compound & symmetry & system & theory & result \\
\hline
ScZr$_3$CON$_2$ & No. 123 & (100) surface, slab: large & RPBE & RPBE adsorption energy of H -0.36 eV; RPBE adsorption energy of N -0.72 eV; RPBE adsorption energy difference E$_{ads}$(H) − E$_{ads}$(N) 0.359 eV \\
Hf$_2$Pd$_3$Cu & No. 99 & (110) surface & RPBE & RPBE adsorption energy of H -0.33 eV \\
C14 YMg$_2$ & - & (10$\bar{1}$0) surface & RPBE & RPBE adsorption energy of H -0.758 eV; energy of adsorption of CO (GGA-RPBE) -1.88 eV; ΔE(*H) − ΔE(*CO) (GGA-RPBE) 1.12 eV \\
PdAg$_2$Au$_2$ & No. 2 & (01$\bar{1}$) surface & RPBE & RPBE adsorption energy of H -0.02 eV; RPBE adsorption energy of S -0.296 eV; RPBE adsorption energy difference E$_{ads}$(H) − E$_{ads}$(S) 0.27 eV \\
δ-AuSn & P63/mmc & (10-10) surface & RPBE & RPBE adsorption energy of H 0.30 eV; energy of adsorption of OH (GGA-RPBE) 0.06 eV; ΔE(*H) − ΔE(*OH) (GGA-RPBE) 0.24 eV \\
Ti3GeC2 & P63/mmc & (10-10) surface & RPBE & RPBE adsorption energy of H 0.07 eV; energy of adsorption of OH (GGA-RPBE) -0.906 eV; ΔE(*H) − ΔE(*OH) (GGA-RPBE) 0.97 eV \\
(112) Bi2NdNi2 surface & #129 & - & RPBE & RPBE adsorption energy of H -0.17 eV; RPBE adsorption energy of Cl -1.54 eV; RPBE adsorption energy difference E$_{ads}$(H) − E$_{ads}$(Cl) 1.37 eV \\
PaCu2Ga2 & P4/nmm & (112) surface & RPBE & RPBE adsorption energy of H -0.558 eV; energy of adsorption of CO (GGA-RPBE) -1.06 eV; ΔE(*H) − ΔE(*CO) (GGA-RPBE) 0.50 eV \\
Sc$_5$SbTe$_4$ & No. 166 & (01$\bar{1}$2) surface, slab: large & RPBE & RPBE adsorption energy of H -0.72 eV; RPBE adsorption energy of S -2.55 eV; RPBE adsorption energy difference E$_{ads}$(H) − E$_{ads}$(S) 1.83 eV \\
CuNbTe$_2$ & No. 11 & (10$\bar{1}$) surface & RPBE & RPBE adsorption energy of H 0.43 eV; energy of adsorption of OH (GGA-RPBE) 0.115 eV; ΔE(*H) − ΔE(*OH) (GGA-RPBE) 0.31 eV \\
Sc$_3$AsS & No. 62 & (013) surface & RPBE & RPBE adsorption energy of H -1.17 eV; energy of adsorption of OH (GGA-RPBE) -2.52 eV; ΔE(*H) − ΔE(*OH) (GGA-RPBE) 1.34 eV \\
WFeB & No. 62 & (210) surface & RPBE & RPBE adsorption energy of H -0.68 eV; energy of adsorption of OH (GGA-RPBE) -0.47 eV; ΔE(*H) − ΔE(*OH) (GGA-RPBE) -0.21 eV \\
Ti$_9$O$_2$N$_4$ & No. 165 & (11$\bar{2}$3) surface & RPBE & RPBE adsorption energy of H -0.939 eV \\
SrCaSi & No. 62 & (001) surface & RPBE & RPBE adsorption energy of H -0.09 eV \\
L21 Ru$_2$CrSn & - & (110) surface & RPBE & RPBE adsorption energy of H -0.545 eV \\
Li$_2$Ag$_2$Ge & No. 166 & (01$\bar{1}$2) surface & RPBE & RPBE adsorption energy of H -0.03 eV; energy of adsorption of CH$_3$ (GGA-RPBE) 0.90 eV; ΔE(*H) − ΔE(*CH$_3$) (GGA-RPBE) -0.94 eV \\